Computed values

compound	space group	case	functional	result
Pb2(OH)2BrCl	Cm, No. 8	-	r2SCAN	electron DOS mass mde 0.78 m_e; effective density of states in the conduction band at room temperature 1.7e+19 per cm³; CB1–CB2 separation 0.38 eV; effective mass of a hole (m*h) 1.2 m_e; density-of-states mass md* for holes 4.5 m_e; effective DOS Nv (T = 300 K) 2.4e+20 per cm³
Ti2AuN	R-3m	-	r2SCAN	stiffness matrix element C11 332 GPa; stiffness matrix element C12 111 GPa; stiffness matrix element C13 117 GPa; stiffness matrix element C33 353 GPa; stiffness matrix element C44 89.4 GPa; stiffness matrix element C14 23.1 GPa
Ta2Rh2Pt	C2/m	-	r2SCAN	DOS(EF) 0.67 per eV per atom
Rb4Y3PuO8	R-3m, No. 166	-	r²SCAN+U	energy above the convex hull 0.0 meV atom⁻¹; theoretical density 5.83 g/cm3
Y3PtSe2	Fddd, No. 70	-	r2SCAN	Y 4d projected DOS at the Fermi level (states/eV per Y atom) 0.69; Pt 5d projected DOS at the Fermi level (states/eV per Pt atom) 0.097; Se 4p projected DOS at the Fermi level (states/eV per Se atom) 0.080
Hf2AgC	Cmcm, No. 63	-	r2SCAN	occupation n_5d per Hf atom 2.9; barycentre of the filled part of the Hf 5d band referenced to the Fermi energy -2.66 eV; occupation n_4d per Ag atom 9.7; barycentre of the filled part of the Ag 4d band referenced to the Fermi energy -5.11 eV; occupation n_2p per C atom 3.3; barycentre of the filled part of the C 2p band referenced to the Fermi energy -3.45 eV
Hf4AlC2	Cmcm	-	r2SCAN	real part of the dielectric function at 633 nm 4.0; imaginary relative permittivity (2nk) at 633 nm 14
Mo8Ga40C	R-3	-	r2SCAN	Vzz(C) 3.75 ×10²¹ V/m²; carbon electric field gradient (EFG) asymmetry parameter 0.00
La7Mo7O30	R-3, No. 148	-	r²SCAN+U	occupation n_2p per O atom 4.8; VBM-referenced center of mass of the occupied O 2p partial DOS -4.08 eV
Pb3(AsO4)2	R-3m	-	r2SCAN	energy separation between the two highest valence bands 0.57 eV
RbK2DyV2O8	P-3m1	-	r2SCAN	average volume per atom 16.6 A^3/atom
Mn2VAl	Fm-3m	-	r2SCAN	real part of the dielectric function at 633 nm 5.1; imaginary relative permittivity (2nk) at 633 nm 15
BaCuGa	P-1, No. 2	-	r²SCAN+rVV10	occupation n_5p per Ba atom 6.0; barycentre of the filled part of the Ba 5p band referenced to the Fermi energy -14.19 eV; occupation n_3d per Cu atom 9.7; barycentre of the filled part of the Cu 3d band referenced to the Fermi energy -3.32 eV; occupation n_4s per Ga atom 1.5; barycentre of the filled part of the Ga 4s band referenced to the Fermi energy -6.05 eV
WCoP	P2_1/m, No. 11	-	r2SCAN	unscreened free-carrier plasma energy ħω_p 1.87 eV; lowest bare plasma energy over all polarisations 1.52 eV; opaque-surface solar absorptance α_sol 45 %; T_vis of a 10 nm film 19 %; spectral width of the hyperbolic regime 0.00 eV; absorptive part ε2 of the interband dielectric function averaged from 800 to 2500 nm 40
Li2Y2PaSe6	C2/m, No. 12	-	r²SCAN+rVV10	conduction-band effective mass 0.70 m_e
Tl2PbZnBr6	P1, No. 1	-	r²SCAN+rVV10	ΔHf -0.96 eV atom⁻¹
PaCu2Sn	P6_3/mmc, No. 194	-	r2SCAN	magnitude of the spin contribution to the protactinium magnetic moment in the presence of SOC 0.43 Bohr magnetons
Zr2ON2	P1, No. 1	-	r²SCAN shifted to the HSE06 gap	refractive index n (λ → ∞) 2.57; ε∞ 6.61; real part of the complex refractive index at 589 nm 2.70; optical anisotropy Δn in the long-wavelength limit 0.043; birefringence (λ = 589 nm) 0.054; Abbe number (νd) 15
Sr5Pd2Ga	I4/mcm, No. 140	-	r2SCAN	DOS(EF) 0.33 per eV per atom
Au8Zn2Sn	C2/m	119Sn Mössbauer spectrum	r2SCAN	Sn isomer shift δ (vs. CaSnO3 or SnO2) 2.58 mm/s; Sn Mössbauer ΔEQ -1.43 mm/s; Vzz(Sn) 16.5 ×10²¹ V/m²; tin electric field gradient (EFG) asymmetry parameter 0.55
Sc2Mg2Pd	I4/mmm, No. 139	-	r2SCAN	occupation n_3d per Sc atom 1.9; barycentre of the filled part of the Sc 3d band referenced to the Fermi energy -1.70 eV; occupation n_4d per Pd atom 9.3; barycentre of the filled part of the Pd 4d band referenced to the Fermi energy -3.76 eV
YTiZn4	F-43m, No. 216	-	r2SCAN	ε2^inter(3 eV) 15; ε2^inter(5 eV) 8.3
Y3ScO6	R-3, No. 148	-	r2SCAN	occupation n_4d per Y atom 1.2; VBM-referenced center of mass of the occupied Y 4d partial DOS -1.92 eV; occupation n_3d per Sc atom 1.2; VBM-referenced center of mass of the occupied Sc 3d partial DOS -1.95 eV; occupation n_2p per O atom 5.0; VBM-referenced center of mass of the occupied O 2p partial DOS -1.38 eV
MgMn3TiO8	Cm, No. 8	-	r²SCAN+U	shear modulus 59.5 GPa; elastic modulus (E) 155 GPa; Poisson's ratio ν 0.30; theoretical density 4.12 g/cm3; bulk modulus 130 GPa; A^U 0.70
Rb	I4_1/amd, No. 141	-	r2SCAN	spectral width of the hyperbolic regime 0.00 eV; absorptive part ε2 of the interband dielectric function averaged from 800 to 2500 nm 0.35
Ti4ZnSiN2	P-6m2, No. 187	-	r2SCAN	σ_abs/V for a small spherical nanoparticle in water at λ = 400–700 nm 16 μm²/μm³; σ_abs/V for a small spherical nanoparticle in water at λ = 700–1350 nm 5.2 μm²/μm³
CoRuP4	P2/m, No. 10	-	r2SCAN	Co 3d projected DOS at the Fermi level (states/eV per Co atom) 0.41; Ru 4d projected DOS at the Fermi level (states/eV per Ru atom) 0.13; P 3p projected DOS at the Fermi level (states/eV per P atom) 0.097
Rb4Ba2SnP4	Cc, No. 9	-	r²SCAN+rVV10	occupation n_4p per Rb atom 6.0; VBM-referenced center of mass of the occupied Rb 4p partial DOS -11.77 eV; occupation n_5p per Ba atom 6.0; VBM-referenced center of mass of the occupied Ba 5p partial DOS -13.23 eV; occupation n_5s per Sn atom 1.3; VBM-referenced center of mass of the occupied Sn 5s partial DOS -7.57 eV
rhombohedral Ca3SiO5	-	-	r2SCAN	stiffness matrix element C11 199 GPa; stiffness matrix element C12 86.9 GPa; stiffness matrix element C13 60.2 GPa; stiffness matrix element C33 172 GPa; stiffness matrix element C44 48.3 GPa; stiffness matrix element C14 -3.4 GPa
K2NiCl4	I4/mmm, No. 139	-	r²SCAN+U+rVV10	minimum Ni–Cl interatomic distance 2.39 Å; minimum K–Cl interatomic distance 3.08 Å
Cu2SnO3	Imm2	-	r2SCAN	reflectivity (450 nm) 16 %; reflectivity (550 nm) 20 %; reflectivity (633 nm) 22 %; reflectivity (650 nm) 23 %
ScCoB	Pnma	-	r2SCAN	σ_abs/V for a small spherical nanoparticle in water at λ = 400–700 nm 15 μm²/μm³; σ_abs/V for a small spherical nanoparticle in water at λ = 700–1350 nm 4.6 μm²/μm³